DFT results

monoclinic CsKCd2OSe2 (Cm, #8) by MACE-MPA-0 (machine-learned potential) -> transverse speed of sound in a polycrystal 1.456 km/s, elastic Debye temperature 156.1 K
tetragonal Sc2VAlN (P4/mmm, #123) by PBEsol -> transverse speed of sound in a polycrystal 4.800 km/s, elastic Debye temperature 640.6 K
TaNb3As4 (C2) by PBEsol -> transverse speed of sound in a polycrystal 3.279 km/s, elastic Debye temperature 421.5 K
monoclinic RbK3AuICl2 (Pm, #6) by PBEsol -> transverse speed of sound in a polycrystal 1.455 km/s, elastic Debye temperature 146.1 K
IrRu (Pmma) by PET-OMAD-S (machine-learned potential) -> transverse speed of sound in a polycrystal 3.303 km/s, elastic Debye temperature 457.4 K
tetragonal ordered Hf0.5Zr0.5Pt2Ni (I4/mmm, #139) by PET-OMat-S (machine-learned potential) -> transverse speed of sound in a polycrystal 2.523 km/s, elastic Debye temperature 337.3 K
monoclinic K2ScSbTe3S (Pm, #6) by SevenNet-0+D3(BJ) (machine-learned potential) -> transverse speed of sound in a polycrystal 1.665 km/s, elastic Debye temperature 176.6 K
orthorhombic CaYIr2Rh2 (Imm2, #44) by PET-OMAD-S (machine-learned potential) -> transverse speed of sound in a polycrystal 2.474 km/s, elastic Debye temperature 318.8 K
hcp Ca by PBEsol -> transverse speed of sound in a polycrystal 2.423 km/s, elastic Debye temperature 233.4 K [experiment: Ca (Fm-3m): Debye temperature = 229 K (calorimetric, low-temperature limit); Ca (α (Cu type, fcc), Fm-3m): transverse speed of sound = 2210 m/s]
monoclinic Ta4ZrNbC2N4 (Cm, #8) by MACE-MPA-0 (machine-learned potential) -> transverse speed of sound in a polycrystal 2.826 km/s, elastic Debye temperature 412.8 K
orthorhombic Mo2CSi (Pmm2, #25) by HSE06 -> transverse speed of sound in a polycrystal 3.749 km/s, elastic Debye temperature 537.2 K
rhombohedral Ta2NbV3 (R-3m, #166) by PET-OMAD-S (machine-learned potential) -> transverse speed of sound in a polycrystal 1.996 km/s, elastic Debye temperature 269.7 K